Computed values

Q: What does DFT-PBEsol give for hexagonal Ca3Au2AgTl3 (space group P-62m, #189) ((0001)-plane biaxial strain: +1.5%)?
A: The average in-plane stress (tensile positive) is 1.458 GPa.

Task: estimate the rigid-ion Morse (force field) result for monoclinic ordered Sn0.25Si0.75O2 (space group C2, #5) ((001) biaxial strain, ε∥ = +4.5%, ε⊥ = 0).
Answer: average in-plane stress (tensile positive) 1.286 GPa

Task: estimate the DFT-r2SCAN result for monoclinic ordered Cd0.6Zn0.4Te (space group Cm, #8) ((100) biaxial strain, ε∥ = +1.6%, ε⊥ = 0).
Answer: average in-plane stress (tensile positive) 1.489 GPa

Task: estimate the DFT-r2SCAN result for Cu3PSe4 (space group Pmn21) (-3% biaxial strain in the (001) plane).
Answer: average in-plane stress (tensile positive) -4.579 GPa

Q: What does DFT-PBEsol give for tetragonal MgMnSe2 (space group P-4m2, #115) ((001)-plane biaxial strain: +2%)?
A: The average in-plane stress (tensile positive) is 0.752 GPa.

Task: estimate the DFT (LDA) result for trigonal Ni2Cu (space group P-3m1, #164) ((0001)-plane biaxial strain: +1.5%).
Answer: average in-plane stress (tensile positive) 6.386 GPa

Task: estimate the vdW-DF2 result for orthorhombic HgPb3Se2Te2 (space group Cmmm, #65) ((010)-plane biaxial strain: -1.2%).
Answer: average in-plane stress (tensile positive) -1.205 GPa

Task: estimate the DFT-r2SCAN result for Li2MgSiS4 (space group I-4) (+2% biaxial strain in the (001) plane, other dimensions held).
Answer: average in-plane stress (tensile positive) 1.737 GPa

Q: What does DFT-r2SCAN give for triclinic SiGe3N4O2 (space group P1, #1) ((001)-plane biaxial strain: +1.5%)?
A: The average in-plane stress (tensile positive) is 3.577 GPa.

Task: estimate the DFT-PBEsol result for hexagonal BaCo2Si (space group P6_3/mmc, #194) ((0001)-plane biaxial strain: -3.6%).
Answer: average in-plane stress (tensile positive) -9.034 GPa

Task: estimate the rigid-ion Morse (force field) result for high-pressure clinoenstatite (MgSiO3) (space group C2/c) (+2% biaxial strain in the (100) plane, other dimensions held).
Answer: average in-plane stress (tensile positive) 4.774 GPa

Q: What does DFT-PBEsol give for tetragonal NiCuAl2 (space group P4/mmm, #123) ((001) biaxial strain, ε∥ = +2%, ε⊥ = 0) (remark: doubtful)?
A: The average in-plane stress (tensile positive) is 5.847 GPa.

Q: What does DFT-r2SCAN give for triclinic Fe3AlInSi3 (space group P-1, #2) ((001) biaxial strain, ε∥ = +2%, ε⊥ = 0)?
A: The average in-plane stress (tensile positive) is 7.422 GPa.

Task: estimate the DFT-r2SCAN result for trigonal In6N4PAs (space group P3m1, #156) ((0001)-plane biaxial strain: +1%).
Answer: average in-plane stress (tensile positive) 1.549 GPa

Q: What does DFT-PBEsol give for tetragonal Sr2Zn3Ga4Si (space group P-4m2, #115) ((001)-plane biaxial strain: +0.8%)?
A: The average in-plane stress (tensile positive) is 0.716 GPa.

Q: What does DFT-PBEsol give for hexagonal Fe3Ge ((0001) biaxial strain, ε∥ = -3.6%, ε⊥ = 0)?
A: The average in-plane stress (tensile positive) is -17.14 GPa.

Task: estimate the r²SCAN+D3(BJ) result for triclinic Nb2MoWS6Se2 (space group P1, #1) ((001)-plane biaxial strain: -3%).
Answer: average in-plane stress (tensile positive) -4.842 GPa

Task: estimate the DFT (LDA) result for tetragonal MnN (space group I4/mmm, #139) ((001)-plane biaxial strain: +2%).
Answer: average in-plane stress (tensile positive) 10.06 GPa

Task: estimate the DFT-PBEsol result for rhombohedral MnO (space group R-3m, #166) ((0001)-plane biaxial strain: -1.2%) (remark: doubtful).
Answer: average in-plane stress (tensile positive) -3.272 GPa

Task: estimate the DFT-PBEsol result for wolframite-type GaTaO4 ((010) biaxial strain, ε∥ = +2%, ε⊥ = 0).
Answer: average in-plane stress (tensile positive) 9.136 GPa

Task: estimate the DFT-r2SCAN result for tetragonal LaRhPdSbAs (space group P4/nmm, #129) ((001)-plane biaxial strain: -4.5%).
Answer: average in-plane stress (tensile positive) -7.599 GPa

Q: What does DFT-r2SCAN give for trigonal SrRuFeO6 (space group P-31c, #163) ((0001) biaxial strain, ε∥ = -4.5%, ε⊥ = 0)?
A: The average in-plane stress (tensile positive) is -17.60 GPa.

Task: estimate the DFT (LDA) result for Sn2Sb2Te3S2 (space group Cm) (-3% biaxial strain in the (100) plane).
Answer: average in-plane stress (tensile positive) -3.803 GPa

Task: estimate the DFT-r2SCAN result for tetragonal Hf2FePtSb2 (space group I-42d, #122) ((001) biaxial strain, ε∥ = +2.4%, ε⊥ = 0).
Answer: average in-plane stress (tensile positive) 7.576 GPa

Task: estimate the DFT-PBEsol result for orthorhombic BaNiO2 (space group Cmcm, #63) ((100) biaxial strain, ε∥ = +2.4%, ε⊥ = 0).
Answer: average in-plane stress (tensile positive) 4.517 GPa